DFT results

DFT (r2SCAN) gives the (110) surface of NiBiO4 (space group I41md) (4.7 Å film) a calculated energy gap of 0.75 eV.

r²SCAN+rVV10 predicts that a neutral C interstitial in Si8C7Ge (space group F-43m) (64-atom cell) has a total spin moment ms of the cell of 2.01 μ_B and a largest on-site spin moment of 0.313 μ_B.

DFT-PBEsol gives neutral interstitial Ag in FrAgGeF6 (space group P312, No. 149) (27 atoms/cell) a total spin moment ms of the cell of 0.926 μ_B and a largest on-site spin moment of 0.244 μ_B.

vdW-DF2 gives Au4Cu4Sn (space group I4/m, No. 87) a calculated energy gap of 0.00 eV.

DFT (r2SCAN) gives WSn3S5Se3 (space group Cm) a length of lattice vector a of 12.84 Å, a unit-cell parameter b of 7.618 Å and a unit-cell parameter c of 7.386 Å.

HISS predicts that the (100) surface plane of PbHg4Se5 (space group Imm2, No. 44) (t_film = 6.6 Å) has an ionization potential (IP) of 5.71 eV.

DFT (r2SCAN) gives a neutral H monovacancy in Na3TeH (space group Pm-3m, No. 221) (40 atoms/cell) an average outward breathing displacement of the defect's nearest neighbours of 0.043 Å and a max. displacement of host atoms of 0.043 Å.

EAM (force field) predicts that Ni2Cu2Al3 (space group R3m, No. 160) (remark: doubtful: it relaxed to a cell whose proportions differ from the given one's by over 8%) has a stiffness matrix element C44 of 29.20 GPa, a Poisson's ratio (Hill) of 0.335, a vL (polycrystal) of 4.484 km s⁻¹, an aggregate shear-wave velocity VS of 2.235 km s⁻¹ and a Debye temperature ΘD from the average sound velocity of 312.0 K.

PET-OMAD-S (machine-learned potential) gives TaNb3N4 (space group Imm2, No. 44) a ΔHf of -1.36 eV atom⁻¹.

hybrid DFT (HSE06) gives the (100) surface plane of ThOsSi3 (space group I4mm, No. 107) (t_film = 6.3 Å) a vacuum work function of 4.16 eV.

hybrid DFT (HSE06) gives substitutional Cu on the Zn site in La6CoZn2 (space group P-62m, No. 189) (1/6 substitution) a DOS near EF (about ±0.4 eV) of 0.965 states/eV per atom.

hybrid DFT (HSE06) predicts that the (001) surface plane of ScNb2O6 (space group P21/c, No. 14) (t_film = 5.7 Å) (remark: doubtful: it includes the strain energy of another functional's geometry) has a γ_surf of 0.98 J/m².

DFT-PBEsol gives CaLaO4 (space group Cm, No. 8) a length of lattice vector a of 6.804 Å, a unit-cell parameter b of 3.990 Å, a unit-cell parameter c of 6.492 Å, a crystallographic density Dx of 4.615 g/cm³, an average nearest-neighbor distance ⟨dNN⟩ of 2.000 Å and a conventional unit cell angle β of 97.22 °.

r²SCAN+rVV10 predicts that substitutional Pd on the S site (3-fold site) in Sb2AsS2 (space group C2/m, No. 12) (1/12 substitution) has a substitution energy of 1.04 eV.

r²SCAN+rVV10 gives the (11-20) surface of CoCuSnBi (space group P3m1) (6.1 Å film) a vacuum work function of 4.43 eV.

DFT (r2SCAN) gives the (010) surface plane of Zn2HfO4 (space group Pbam, No. 55) (t_film = 4.8 Å) a γ_surf of 0.56 J/m².

hybrid DFT (HSE06) gives the (010) surface of WRhPt3Ni (space group Cmcm) (14.0 Å film) a calculated energy gap of 0.00 eV.

PET-OMAD-S (machine-learned potential) gives substitutional Hf on the Sc site (3-fold site) in Sc3P (space group Pnma, No. 62) (1/24 substitution) a substitution energy of 0.10 eV.

optB88-vdW predicts that a neutral Mg-on-Sn antisite in Mg4Ag3Sn (space group R-3m) (32-atom cell, from the pure elements) (remark: doubtful: it includes the strain energy of another functional's geometry) has a formation enthalpy of 0.26 eV.

r²SCAN+rVV10 predicts that substitutional Li on the Pt site in 1T-PtSe2 (1/9 substitution) has a length of lattice vector a of 3.748 Å, a unit-cell parameter c of 5.005 Å, a doped-site bond distance d_avg, averaged over the 6 nearest neighbours of 2.608 Å and a per-atom volume change ΔV/V0 of -4.260 %.

DFT-PBEsol gives Ca4Mn5CuNi2As8 (space group Fmm2) a cell volume per atom of 17.2 Å^3/atom.

r²SCAN+D3(BJ) predicts that Sb substituting for S (site 1 of 8) in HfZr2SnS8 (space group P3m1) (1 in 24) (remark: doubtful: the moment doesn't fit the electron count, so bands are partly filled on this k-mesh) has a total spin moment ms of the cell of 0.750 μ_B and a largest on-site spin moment of 0.213 μ_B.

WC predicts that the (110) surface plane of Hf2Pt2GaBi (space group I-42d, No. 122) (t_film = 6.7 Å) has a vacuum work function of 4.23 eV.

optB88-vdW gives a neutral Sb interstitial in Sr2YRh4Sb3 (space group P-4m2) (30-atom cell, from the pure elements) (remark: doubtful: it includes the strain energy of another functional's geometry) a formation enthalpy of 1.89 eV.